[DFT-r2SCAN] Fe2VSi (Fm-3m): modulus of rigidity (G) = 131 GPa, elastic modulus = 325 GPa
[DFT-r2SCAN] IrMnZr (No. 74): modulus of rigidity (G) = 96 GPa, elastic modulus = 245 GPa
[DFT-r2SCAN] La2ON (No. 166): modulus of rigidity (G) = 68 GPa, elastic modulus = 173 GPa
[DFT-r2SCAN] β-MoZnO4: modulus of rigidity (G) = 38 GPa, elastic modulus = 104 GPa
[DFT-r2SCAN] Ag2SiS3 (No. 9): modulus of rigidity (G) = 14 GPa, elastic modulus = 39 GPa
[DFT-r2SCAN] Tl2Au4Sb (No. 2): modulus of rigidity (G) = 10 GPa, elastic modulus = 28 GPa
[DFT-r2SCAN] Na8Sn (I4/mmm): modulus of rigidity (G) = 4 GPa, elastic modulus = 10 GPa
[DFT-r2SCAN] MoTi3 (No. 63): modulus of rigidity (G) = 33 GPa, elastic modulus = 92 GPa